DFT results

| Crystal | Case | Method | Remark | Result |
|---|---|---|---|---|
| glassy In₂O₃ | O atom (neighbours In at 2.06 Å (which has 5 O), In at 2.08 Å (5 O), In at 2.08 Å (5 O); 2.52 Å from the defect) at an O vacancy (charge +2; the missing O was bonded to 4 In; nearest metals In at 2.4 Å, In at 2.4 Å, In at 2.4 Å, In at 2.5 Å and In at 3.1 Å) | DFT-r2SCAN | such values missed their lab check; a learned potential made the glass | quadrupole coupling C_Q of ¹⁷O 4.04 MHz; field-gradient asymmetry η 0.47 |
| amorphous indium gallium zinc oxide with an atomic ratio of In:Ga:Zn = 4:1:1 | O atom (bonded to 2 In and 1 Ga at 1.84 to 2.06 Å), quenched sample no. 6, free of defects | LAK on r2SCAN geometries | such values missed their lab check; a learned potential made the glass | quadrupole coupling C_Q of ¹⁷O 4.90 MHz |
| a-InZnO (In:Zn = 1:1) | O atom (bonded to 3 In and 1 Zn; 3.59 Å from the defect) at interstitial H (charge +1; as a hydroxyl; nearest metals Zn at 2.5 Å, Zn at 2.6 Å, Zn at 2.6 Å, In at 2.6 Å and In at 2.8 Å) | DFT-r2SCAN | such values missed their lab check; a learned potential made the glass; the sign means little, as η is near 1 | quadrupole coupling C_Q of ¹⁷O 2.34 MHz; field-gradient asymmetry η 0.97 |
| non-crystalline InGaZnO₄ formed by cooling at 3 kelvin per picosecond | O atom (bonded to 2 Ga and 1 Zn; 3.47 Å from the defect) at an O vacancy holding two H (charge +2; as one H on metal and a hydroxyl; the missing O was bonded to 2 In and 2 Zn; nearest metals In at 2.1 Å, In at 2.1 Å, Zn at 2.2 Å, Zn at 2.5 Å and Ga at 3.4 Å) | DFT-r2SCAN | such values missed their lab check; a learned potential made the glass | quadrupole coupling C_Q of ¹⁷O 4.82 MHz; field-gradient asymmetry η 0.22 |
| amorphous In-Ga-Zn oxide (In:Ga:Zn = 3:1:1) | O atom (bonded to 2 In and 1 Zn; 2.83 Å from the defect) at interstitial H (charge +1; as a hydroxyl; nearest metals In at 2.5 Å, Ga at 2.6 Å, Zn at 2.6 Å, In at 2.6 Å and In at 2.7 Å) | HSE06 on r2SCAN geometries | such values missed their lab check; a learned potential made the glass | quadrupole coupling C_Q of ¹⁷O 4.58 MHz |
| a-InZnO (In:Zn = 1:3) | O atom (bonded to 1 In and 3 Zn at 1.91 to 2.19 Å), quenched sample no. 6, free of defects | LAK on r2SCAN geometries | such values missed their lab check; a learned potential made the glass | quadrupole coupling C_Q of ¹⁷O 2.02 MHz |
| a-GaZnO (Ga:Zn = 1:1) | O atom (bonded to 1 Ga and 2 Zn; to 1 Ga and 3 Zn without the defect; 3.74 Å from the defect) at interstitial H (charge -1; as a hydroxyl; nearest metals Zn at 2.4 Å, Ga at 2.5 Å, Ga at 2.6 Å, Zn at 2.7 Å and Ga at 3.0 Å) | LAK on r2SCAN geometries | such values missed their lab check; a learned potential made the glass; metals trap two of the electrons; includes a lasting rearrangement of the glass | quadrupole coupling C_Q of ¹⁷O 4.24 MHz |
| a-InZnO (In:Zn = 1:5) | O atom (bonded to 4 Zn; 3.30 Å from the defect) at an O vacancy holding one H (charge -1; as H on metal; the missing O was bonded to 1 In and 3 Zn; nearest metals Zn at 1.6 Å, Zn at 1.9 Å, In at 2.1 Å, Zn at 2.5 Å and Zn at 3.1 Å) | DFT-r2SCAN | such values missed their lab check; a learned potential made the glass; it may ionize in a larger cell; metals trap two of the electrons, and in HSE06 such forms are almost never as stable as charge +1; the sign means little, as η is near 1 | quadrupole coupling C_Q of ¹⁷O -2.03 MHz; field-gradient asymmetry η 0.96 |
| a-InGaO (In:Ga = 3:1) | O atom (bonded to 4 In; 3.56 Å from the defect) (the higher in coupling of 2 such) at an O vacancy (charge 0; the missing O was bonded to 2 In and 1 Ga; nearest metals In at 1.9 Å, In at 2.1 Å, Ga at 2.1 Å, In at 3.4 Å and In at 3.5 Å) | HSE06 on r2SCAN geometries | such values missed their lab check; a learned potential made the glass; it may ionize in a larger cell | quadrupole coupling C_Q of ¹⁷O -1.60 MHz |
| amorphous In-Zn oxide (In:Zn = 5:1) | O atom (bonded to 2 In and 2 Zn at 2.03 to 2.25 Å) (the lower in coupling of 2 such), defect-free, quenched sample 5 | r2SCAN with semicore states | such values missed their lab check; a learned potential made the glass | quadrupole coupling C_Q of ¹⁷O 2.25 MHz |
| a-InZnO (In:Zn = 1:2) | O atom (bonded to 1 In and 3 Zn; 3.07 Å from the defect) at an O vacancy holding two H (charge +2; as one H on metal and a hydroxyl; the missing O was bonded to 2 In and 2 Zn; nearest metals In at 2.1 Å, Zn at 2.1 Å, Zn at 2.4 Å, In at 2.8 Å and Zn at 3.0 Å) | DFT-r2SCAN | such values missed their lab check; a learned potential made the glass | quadrupole coupling C_Q of ¹⁷O -2.71 MHz; field-gradient asymmetry η 0.70 |
| amorphous In-Ga-Zn oxide (In:Ga:Zn = 2:1:1) | O atom (bonded to 3 In; 3.47 Å from the defect) at an O vacancy with one H 2.6 Å away (charge -1; as H on metal; the missing O was bonded to 2 In and 2 Zn; the metals nearest to the vacant site are Zn at 1.6 Å, In at 1.9 Å, In at 2.1 Å, Zn at 2.5 Å and Zn at 3.5 Å) | LAK on r2SCAN geometries | such values missed their lab check; a learned potential made the glass; metals trap two of the electrons, and in HSE06 such forms are almost never as stable as charge +1 | quadrupole coupling C_Q of ¹⁷O 4.15 MHz |
| a-InZnO (In:Zn = 2:1) | O atom (of a hydroxyl; neighbours Zn at 2.05 Å (which has 4 O), In at 2.21 Å (5 O), In at 2.26 Å (4 O); H at 0.975 Å; 0.97 Å from the defect) at interstitial H (charge -1; as a hydroxyl; nearest metals Zn at 2.5 Å, Zn at 2.6 Å, Zn at 2.6 Å, In at 2.7 Å and In at 2.8 Å) | DFT-r2SCAN | such values missed their lab check; a learned potential made the glass; it may ionize in a larger cell; metals trap two of the electrons, and in HSE06 such forms are almost never as stable as charge +1 | quadrupole coupling C_Q of ¹⁷O -6.45 MHz; field-gradient asymmetry η 0.59 |
| amorphous In-Ga-Zn oxide (In:Ga:Zn = 1:2:1) | O atom (bonded to 2 Ga and 1 Zn; 3.10 Å from the defect) at interstitial H (charge -1; as H on metal; nearest metals Ga at 1.6 Å, Ga at 2.7 Å, Zn at 2.7 Å, Zn at 3.0 Å and Zn at 3.3 Å) | DFT-r2SCAN | such values missed their lab check; a learned potential made the glass; usually not the lowest form at this charge | quadrupole coupling C_Q of ¹⁷O 5.03 MHz; field-gradient asymmetry η 0.22 |
| a-GaZnO (Ga:Zn = 2:1) | O atom (bonded to 3 Ga at 1.85 to 1.95 Å), quenched sample no. 5, free of defects | r2SCAN with semicore states | such values missed their lab check; a learned potential made the glass | quadrupole coupling C_Q of ¹⁷O 5.92 MHz |
| amorphous indium gallium zinc oxide with an atomic ratio of In:Ga:Zn = 4:2:3 | O atom (bonded to 2 In, 1 Ga and 1 Zn; 3.50 Å from the defect) at an O vacancy with one H 2.7 Å away (charge -1; as H on metal; the missing O was bonded to 1 In, 1 Ga and 1 Zn; the metals nearest to the vacant site are Zn at 1.8 Å, In at 1.8 Å, In at 2.8 Å, In at 2.9 Å and Ga at 3.1 Å) | HSE06 on r2SCAN geometries | such values missed their lab check; a learned potential made the glass; metals trap two of the electrons, and in HSE06 such forms are almost never as stable as charge +1 | quadrupole coupling C_Q of ¹⁷O 3.38 MHz |
| amorphous indium gallium zinc oxide with an atomic ratio of In:Ga:Zn = 10:1:1 | O atom (bonded to 2 In and 1 Zn; 2.80 Å from the defect) at interstitial H (charge -1; as H on metal; nearest metals In at 1.8 Å, Zn at 2.2 Å, In at 2.8 Å, In at 3.2 Å and In at 3.2 Å) | HSE06 on r2SCAN geometries | such values missed their lab check; a learned potential made the glass; usually not the lowest form at this charge; includes a lasting rearrangement of the glass | quadrupole coupling C_Q of ¹⁷O 5.24 MHz |
| amorphous indium gallium zinc oxide with an atomic ratio of In:Ga:Zn = 3:2:1 | O atom (bonded to 1 Ga and 2 Zn; 3.32 Å from the defect) at an O vacancy holding two H (charge 0; as two H on metals; the missing O was bonded to 2 In and 1 Ga; nearest metals Ga at 2.0 Å, In at 2.0 Å, In at 2.2 Å, Ga at 3.2 Å and Ga at 3.4 Å) | LAK on r2SCAN geometries | such values missed their lab check; a learned potential made the glass | quadrupole coupling C_Q of ¹⁷O 4.82 MHz |
| amorphous indium gallium zinc oxide with an atomic ratio of In:Ga:Zn = 1:1:2 | O atom (bonded to 2 In and 1 Zn; 3.43 Å from the defect) at an O vacancy holding two H (charge +2; as one H on metal and a hydroxyl; the missing O was bonded to 2 In and 2 Zn; nearest metals Zn at 1.9 Å, In at 2.2 Å, In at 2.5 Å, Zn at 2.6 Å and Ga at 3.3 Å) | DFT-r2SCAN | such values missed their lab check; a learned potential made the glass | quadrupole coupling C_Q of ¹⁷O 4.10 MHz; field-gradient asymmetry η 0.27 |
| a-InGaO (In:Ga = 1:1) | O atom (bonded to 2 In and 2 Ga; 2.72 Å from the defect) at interstitial H (charge -1; as a hydroxyl; nearest metals Ga at 2.3 Å, Ga at 2.6 Å, In at 2.6 Å, Ga at 2.7 Å and In at 2.7 Å) | LAK on r2SCAN geometries | such values missed their lab check; a learned potential made the glass; metals trap two of the electrons, and in HSE06 such forms are almost never as stable as charge +1; includes a lasting rearrangement of the glass | quadrupole coupling C_Q of ¹⁷O 3.01 MHz |
| a-GaZnO (Ga:Zn = 1:2) | O atom (bonded to 2 Ga and 1 Zn; 2.83 Å from the defect) at an O vacancy holding one H (charge -1; as H on metal; the missing O was bonded to 1 Ga and 3 Zn; nearest metals Zn at 1.8 Å, Zn at 1.9 Å, Zn at 1.9 Å, Ga at 2.3 Å and Zn at 3.2 Å) | LAK on r2SCAN geometries | such values missed their lab check; a learned potential made the glass; metals trap two of the electrons, and in HSE06 such forms are almost never as stable as charge +1 | quadrupole coupling C_Q of ¹⁷O 4.63 MHz |
| a-GaZnO (Ga:Zn = 5:1) | O atom (bonded to 2 Ga and 1 Zn at 1.82 to 2.00 Å), quenched sample no. 7, free of defects | LAK on r2SCAN geometries | such values missed their lab check; a learned potential made the glass | quadrupole coupling C_Q of ¹⁷O 5.38 MHz |
| amorphous In-Ga oxide (In:Ga = 1:2) | O atom (bonded to 1 In and 2 Ga at 1.81 to 2.20 Å) (the lower in coupling of 2 such), defect-free, quenched sample 6 | r2SCAN with semicore states | such values missed their lab check; a learned potential made the glass | quadrupole coupling C_Q of ¹⁷O 5.09 MHz |
| amorphous In-Ga oxide (In:Ga = 2:1) | O atom (bonded to 3 In and 1 Ga at 1.92 to 2.42 Å), defect-free, quenched sample 7 | LAK on r2SCAN geometries | such values missed their lab check; a learned potential made the glass; the sign means little, as η is near 1 | quadrupole coupling C_Q of ¹⁷O 1.95 MHz |